First-principles data

LuCoBeSi (Cmc21) by r2SCAN meta-GGA => shear modulus μ 50 GPa, modulus of elasticity in tension 132 GPa
ScMg5Au4 (P4/m) by r2SCAN meta-GGA => shear modulus μ 31 GPa, modulus of elasticity in tension 84 GPa
TaW4C5 (R-3m), no spin by r2SCAN meta-GGA => shear modulus μ 224 GPa, modulus of elasticity in tension 563 GPa
YHf4TaGa4 (P4/m) by r2SCAN meta-GGA => shear modulus μ 70 GPa, modulus of elasticity in tension 176 GPa
Li2MgSiO4 (lithium magnesium orthosilicate) (Pc) by r2SCAN meta-GGA => shear modulus μ 51.7 GPa, modulus of elasticity in tension 131 GPa
LiAuTe4 (P2/c) by r2SCAN+rVV10 => shear modulus μ 14 GPa, modulus of elasticity in tension 35 GPa
CePtSb (P6_3mc) by r2SCAN meta-GGA => shear modulus μ 37 GPa, modulus of elasticity in tension 98 GPa
HfCuSn (P63mc) by r2SCAN meta-GGA => shear modulus μ 65.9 GPa, modulus of elasticity in tension 166 GPa
RbNaSb2O6 (C2/m) by r2SCAN+rVV10 => shear modulus μ 24.5 GPa, modulus of elasticity in tension 63.9 GPa
Li3Eu3Pb2Bi (P-6m2) by r2SCAN meta-GGA => shear modulus μ 26 GPa, modulus of elasticity in tension 62 GPa
Mn2Fe8C (Pmma) by r2SCAN meta-GGA => shear modulus μ 56.2 GPa, modulus of elasticity in tension 150 GPa
Ag2HgO2 (P4_12_12) by r2SCAN+rVV10 => shear modulus μ 16 GPa, modulus of elasticity in tension 43 GPa
CuIrS2 (Pnma) by r2SCAN meta-GGA => shear modulus μ 42 GPa, modulus of elasticity in tension 112 GPa
NbBC (Cmcm) by r2SCAN meta-GGA => shear modulus μ 204 GPa, modulus of elasticity in tension 496 GPa
GdNbN2 (R-3m) by r2SCAN meta-GGA => shear modulus μ 142.1 GPa, modulus of elasticity in tension 355 GPa
CaCl2 (calcium chloride) (P-3m1) by r2SCAN+rVV10 => shear modulus μ 9.9 GPa, modulus of elasticity in tension 24.9 GPa
α-lanthanum metaborate by r2SCAN meta-GGA => shear modulus μ 56 GPa, modulus of elasticity in tension 148 GPa
TiMoCrB6 (R3m), no spin by r2SCAN meta-GGA => shear modulus μ 252 GPa, modulus of elasticity in tension 584 GPa
NiO2 (nickel dioxide) (R-3m) by r2SCAN+rVV10 => shear modulus μ 51 GPa, modulus of elasticity in tension 129 GPa
ZrCuSiP (P4/nmm) by DFT (PBE) => shear modulus μ 91 GPa, modulus of elasticity in tension 225 GPa
Y2O2(CO3) (yttrium oxycarbonate) (Cmcm) by r2SCAN meta-GGA => shear modulus μ 57 GPa, modulus of elasticity in tension 151 GPa
TaVW4C3 (Cm) by r2SCAN meta-GGA => shear modulus μ 168.1 GPa, modulus of elasticity in tension 430 GPa
BaSrSbO3N (Imm2) by r2SCAN meta-GGA => shear modulus μ 66.1 GPa, modulus of elasticity in tension 166 GPa
La3Pr2Au4 (P6_3/mcm) by r2SCAN meta-GGA => shear modulus μ 13 GPa, modulus of elasticity in tension 35 GPa
BaGe2As2 (P4_2mc) by r2SCAN+rVV10 => shear modulus μ 33 GPa, modulus of elasticity in tension 81 GPa
SmFe4P12 (Im-3) by r2SCAN meta-GGA => shear modulus μ 128.8 GPa, modulus of elasticity in tension 307 GPa
Ba3In2P4 (C2/c) by r2SCAN meta-GGA => shear modulus μ 23 GPa, modulus of elasticity in tension 59 GPa
AlAsO4 (aluminum arsenate) (I4_1md) by DFT (PBE) => shear modulus μ 129.8 GPa, modulus of elasticity in tension 319 GPa
Gd2NiIr3Si4 (P-4m2) by r2SCAN meta-GGA => shear modulus μ 103 GPa, modulus of elasticity in tension 257 GPa
CeGdNi2 (Amm2) by r2SCAN meta-GGA => shear modulus μ 16 GPa, modulus of elasticity in tension 45 GPa
V3HC2O2 (P-3m1) by DFT (PBE) => shear modulus μ 100 GPa, modulus of elasticity in tension 264 GPa
CeEuAl2O6 (Fm-3m) by DFT (PBE) => shear modulus μ 125.2 GPa, modulus of elasticity in tension 308 GPa